r2SCAN gives Mg5Cr7O16 in Cmm2 (remark: the magnetic order is undecided) a maximum local moment m_max of 2.40 Bohr magnetons, a μ0M of 0.44 T, an abs((N_↑ − N_↓)/(N_↑ + N_↓)) at EF of 100 % and a lowest energy among non-FM spin configurations, referenced to FM of -17.4 meV per magnetic atom.